Computed values

Compound, Symmetry, Functional, Result
ZrFe4Al8, "I4/mmm, No. 139", r2SCAN, E_AFM − E_FM at the same geometry 19.1 meV per magnetic atom; shift in FM stabilisation energy relative to antiparallel order for each 1% of volume expansion 0.25 meV per magnetic atom; relative volume difference between parallel and antiparallel spin alignments (parallel minus antiparallel) 0.07 %; FM/AFM ratio of local magnetic moment magnitudes 1.02
Cu3Ga2Sb3, "P3, No. 143", r²SCAN+rVV10, atomic volume 22 Å3/atom
SrAcFeTaO6, "P-1, No. 2", r²SCAN+U, atomic volume 13 Å3/atom
Hg2GeBi4, Pm, r²SCAN+rVV10, formation energy from the elements 0.0 eV per atom